Calculated properties

crystal	symmetry	case	method	result
Sc4Co	I4/m, #87	(101)-oriented surface, 11.9-Å-thick slab	DFT-PBEsol	average nearest-neighbor distance 2.521 Å; distance between the top and bottom atomic planes of the slab 11.15 Å; minimum distance between any two atoms 2.329 Å
TiNb2Mo3	Cmm2	-	HSE03	N(E) within ~0.2 eV of E_F 0.854 states/eV per atom
GeSiC3	Cm	B substituting for C (site 6 of 6), 1 in 18	DFT-PBEsol	N(E) within ~0.4 eV of E_F 0.084 states/eV per atom
WCr3	Fm-3m	(110) surface, 10.3 Å film	hybrid DFT (HSE06)	work function Φ 4.9 eV
Zr2ZnSi	C2, #5	-	DFT-PBEsol	N(E) within ~0.4 eV of E_F 0.669 states/eV per atom
InAl4AsSb4	R3m	(11-20) surface, 8.7 Å film	hybrid DFT (HSE06)	CBM depth below vacuum 3.9 eV
Ti2Ta2C3	C2/m, #12	(001)-oriented surface, 15.5-Å-thick slab	r²SCAN+SOC	specific surface energy 2.4 J m-2
Fe4Co3	-	(001) film, about 10 Å thick ({100} on the underlying cubic axes)	MS-B86bl	N(E) within ~0.2 eV of E_F 0.818 states/eV per atom; spin polarization P close to the Fermi level -62.59 %; largest local magnetic moment (spin contribution) 3.096 μB